Simulation summary

Q: What does B3LYP-D4/C-PCM give for the third transition state in the aqueous oxidation of the Ga-As bond of Ga(OH)2(H2O)-AsH2 (a cluster model of GaAs) by H2O2 (3 further explicit waters, etchant at 1 mol/L, multistep oxidation; at this point: Ga-O forms and Ga-As breaks)?
A: The Ga–As(leaving group) distance is 2.553 Å, the magnitude of the imaginary vibrational frequency is 57 cm-1, the length of the partially formed Ga-O bond is 3.028 Å and the angle between the incoming and leaving groups at the reaction center is 175 °.

Task: estimate the B3LYP-D4/C-PCM result for the first transition state for hydrolysis of the Ga-As bond of the GaAs cluster model Ga(OH)2(H2O)-AsH2 in aqueous solution (1 further explicit water, in pure water, hydrolysis; at this point: 3 H transfers).
Answer: Ga–As(leaving group) distance 2.453 Å and magnitude of the imaginary vibrational frequency 1114 cm-1

Q: What does B3LYP-D4/C-PCM give for the second intermediate in the aqueous oxidation of the Ga-As bond of Ga(OH)2(H2O)-AsH2 (a cluster model of GaAs) by HO2⁻ (3 further explicit waters, etchant at 1 mol/L, multistep oxidation; at this point: with the bond whole and a new group other than water on the metal after the oxidant has split)?
A: The Ga–As(leaving group) distance is 2.526 Å.

Task: estimate the B3LYP-D4/C-PCM result for the first intermediate in the aqueous oxidation of the Ga-As bond of Ga(OH)2(H2O)-AsH2 (a cluster model of GaAs) by Br2 (3 further explicit waters, etchant at 1 mol/L, multistep oxidation; at this point: with the bond whole and no new group other than water on the metal after the oxidant has split).
Answer: Ga–As(leaving group) distance 2.560 Å

Task: estimate the B3LYP-D4/C-PCM result for transition state 2 of the Ga(OH)2(H2O)-AsH2 + OH⁻ reaction in aqueous solution (Ga–As scission, cluster model of GaAs) (no further explicit waters, etchant at 1 mol/L, hydrolysis; at this point: H transfer).
Answer: Ga–As(leaving group) distance 3.964 Å and magnitude of the imaginary vibrational frequency 935 cm-1

Q: What does B3LYP-D4/C-PCM give for intermediate 1 in the scission of the Ga-As bond of GaAs (cluster model Ga(OH)2(H2O)-AsH2) by HBr in an aqueous medium (3 further explicit waters, etchant at 1 mol/L, its parts already together, a path on which the metal first binds the new group; at this point: with the bond whole and a new group other than water on the metal)?
A: The Ga–As(leaving group) distance is 2.428 Å, the internuclear separation R(Ga–Br) of the new bond is 2.409 Å and the ∠(new ligand–central atom–leaving group) is 117 °.

Q: What does B3LYP-D4/C-PCM give for the seventh transition state in the aqueous oxidation of the Ga-As bond of GaCl2(H2O)-AsH2 (a cluster model of GaAs) by Br2 (3 further explicit waters, etchant at 1 mol/L, multistep oxidation; at this point: Ga-As breaks)?
A: The Ga–As(leaving group) distance is 3.043 Å and the magnitude of the imaginary vibrational frequency is 79 cm-1.

Q: What does B3LYP-D4/C-PCM give for the third transition state in the aqueous cleavage of the Ga-As bond of GaCl2(H2O)-AsH2 (a cluster model of GaAs) by HCl (3 further explicit waters, etchant at 1 mol/L, its parts already together, a path on which the metal first binds the new group; at this point: Ga-As breaks)?
A: The Ga–As(leaving group) distance is 2.983 Å and the magnitude of the imaginary vibrational frequency is 59 cm-1.

Task: estimate the B3LYP-D4/C-PCM result for the second intermediate of Ga-As bond breaking in the aqueous etching of GaAs by H3PO4 (modeled with the Ga(OH)2(H2O)-AsH2 cluster) (no further explicit waters, etchant at 1 mol/L, a path on which the metal first binds the new group; at this point: with the bond whole and a new group other than water on the metal).
Answer: Ga–As(leaving group) distance 2.452 Å

Q: What does B3LYP-D4/C-PCM give for the second intermediate of Ga-As bond breaking in the aqueous etching of GaAs by HBr (modeled with the GaCl2(H2O)-AsH2 cluster) (3 further explicit waters, etchant at 1 mol/L, its parts already together, a path on which the metal first binds the new group; at this point: with the bond whole and a new group other than water on the metal)?
A: The Ga–As(leaving group) distance is 2.470 Å, the internuclear separation R(Ga–Br) of the new bond is 2.365 Å and the ∠(new ligand–central atom–leaving group) is 111 °.